crystal  space group  case  method  remark  result
2H-MoS2  P63/mmc  (N_S–Nb_Mo) defect complex, 2H polytype, at the measured lattice, charge -1, Cs symmetry, local vibrational mode: the 2nd highest of 4  RPBE  -  harmonic wavenumber 561 cm-1
(0001)-oriented α-Al2O3 with a hydroxylated surface (15.3 bridging OH sites/nm²)  -  band of the rock of CH3 bonded to Si (the 2nd highest in wavenumber of 3 such; 2 modes per cell) at the reacting site before the step O-SiMe3* + ZnEt2 → O-ZnEt* + SiMe3Et (earlier: SiMe3(NMe2) binds at O-H and loses NMe2 as HNMe2), A_cell = 1.4 nm²  PBEsol  such values missed their lab check in r2SCAN+rVV10  harmonic wavenumber (intensity-weighted mean) 727 cm-1
4H-SiC  P63mc  F on C's site next to Mg on Si's site, 4H polytype, charge +1, Cs symmetry, local vibrational mode: the only one, mostly of atoms other than the defect's Mg and F  PBEsol at r2SCAN's lattice  may depend on the cell's size and k-points; may lie within the host's longitudinal optical band  harmonic wavenumber 955 cm-1
amorphous SiO2 with 4.1 OH/nm²  -  band of the N-C stretch of CH2 bonded to C and N (mixed with the N-C stretch of CH3 bonded to N; one mode per cell) at the reacting site after the step (O)2Hf(NEtMe)2* + H2O → (O)2Hf(NEtMe)(OH)* + HNEtMe (earlier: Hf(NEtMe)4 binds at O-H and loses NEtMe as HNEtMe, then the grafted group loses NEtMe as HNEtMe to another O-H), A_cell = 1.5 nm²  PBEsol  such values missed their lab check in r2SCAN+rVV10; one small patch, and a learned potential made the glass; the product may have lower forms  harmonic wavenumber 1158 cm-1
NH2/NH-terminated β-Si3N4(0001) (6.0 NH2 nm⁻², 6.0 NH nm⁻²)  -  band of the antisymmetric Si-N stretch of NH bonded to two Si (one mode per cell) at the reacting site before the step Mo(CO)6 → Mo(CO)5* + CO, A_cell = 1.5 nm²  PBEsol  such values missed their lab check in r2SCAN+rVV10; less sure, as it couples to atoms that were held  harmonic wavenumber 931 cm-1
Ru(0001), with a quarter layer of O in hcp hollows (2×2)  -  gain peak (mostly the antisymmetric deformation of CH3 bonded to N; the highest in wavenumber of 3 such) in the infrared difference spectrum (after less before, reacting groups only, field normal to the surface, 20 cm-1 line width) of the step Hf(NMe2)4 → Hf(NMe2)3* + NMe2*, 1.0 nm² cell  r2SCAN+rVV10  such values missed their lab check in r2SCAN+rVV10; the product may have lower forms  harmonic wavenumber 1493 cm-1
zircon (ZrSiO4)  -  (P_Si–H_i) defect complex, charge 0, Cs symmetry, local vibrational mode: the 3rd highest of 5, a bend or wag of H across its bond to P  PBEsol at r2SCAN's lattice  may lie within the host's longitudinal optical band  harmonic wavenumber 1050 cm-1
clean hexagonal La2O3(0001)  -  band of the symmetric Si-C stretch of CH3 bonded to Si (one mode per cell) at the reacting site after the step SiMe3(NMe2) → SiMe3* + NMe2*, A_cell = 1.2 nm²  r2SCAN+rVV10  such values missed their lab check in r2SCAN+rVV10; the product may have lower forms  harmonic wavenumber 613 cm-1; harmonic wavenumber with D in place of H 547 cm-1
(111)-oriented diamond with hydrogen termination (one H per topmost C)  -  band of the torsion of CH3 bonded to N (the higher in wavenumber of 2 such; 3 modes per cell) at the reacting site after the step C-H* + Hf(NMe2)4 → C-Hf(NMe2)3* + HNMe2, A_cell = 0.9 nm²  rev-vdW-DF2  the product may have lower forms  harmonic wavenumber (intensity-weighted mean) 359 cm-1
clean Si(001)-(2×1) surface  -  gain peak (mostly the antisymmetric deformation of CH3 bonded to Ge) in the infrared difference spectrum (after less before, reacting groups only, field normal to the surface, 20 cm-1 line width) of the step GeH3CH3(g) → GeH2CH3* + H* (at the two atoms of one dimer (bare Si and bare Si)), A_cell = 2.4 nm²  r2SCAN+rVV10  the product may have lower forms  harmonic wavenumber 1447 cm-1
bare Ir(111)  -  gain peak (mostly the symmetric C-H stretch of CH3 bonded to N) in the infrared difference spectrum (after less before, reacting groups only, field normal to the surface, 20 cm-1 line width) of the step Ti(NMe2)4 → Ti(NMe2)3* + NMe2*, 1.0 nm² cell  r2SCAN+rVV10  such values missed their lab check in r2SCAN+rVV10; the product may have lower forms  harmonic wavenumber 2922 cm-1
diamond-cubic Ge  -  (Sn_Ge–F_i) defect complex, at the measured lattice, charge +1, C1 but nearly Cs symmetry, local vibrational mode: the 2nd highest of 2  PBEsol  -  harmonic wavenumber (64-site cell, one k-point) 302 cm-1
amorphous InGaZnO4 with 6.9 OH per nm²  -  band of the bend of OH bonded to Ga (one mode per cell) at the reacting site before the step O-H* + O-Si(SiCl3)Cl2* → (O)2Si(SiCl3)Cl* + HCl (earlier: Si2Cl6 binds at O-H and loses Cl as HCl; SiCl3 = trichlorosilyl), 1.2 nm² cell  r2SCAN+rVV10  such values missed their lab check in r2SCAN+rVV10; one small patch, and a learned potential made the glass  harmonic wavenumber 864 cm-1
amorphous HfO2 with 6.7 OH/nm²  -  loss peak (mostly the O-H stretch of hydrogen-bonded OH bonded to two Hf) in the infrared difference spectrum (after less before, reacting groups only, field normal to the surface, 20 cm-1 line width) of the step O-H* + MoO2Cl2 → O-MoO2Cl* + HCl, A_cell = 1.2 nm²  r2SCAN+rVV10  such values missed their lab check in r2SCAN+rVV10; one small patch, and a learned potential made the glass; the product may have lower forms  harmonic wavenumber 3528 cm-1
clean Mo(110)  -  band of the C-H stretch of CH3 bonded to N (the lower in wavenumber of 2 such; 2 modes per cell) at the reacting site before the step NMe2* → NMe* + CH3* (earlier: NMe2 is adsorbed alone), A_cell = 1.1 nm²  rev-vdW-DF2  such values missed their lab check in r2SCAN+rVV10  harmonic wavenumber (intensity-weighted mean) 2781 cm-1
wurtzite GaN  P63mc  S on N's site next to interstitial F, charge 0, Cs symmetry, local vibrational mode: the highest of 7, mostly of atoms other than the defect's F  RPBE at r2SCAN's lattice  -  harmonic wavenumber 778 cm-1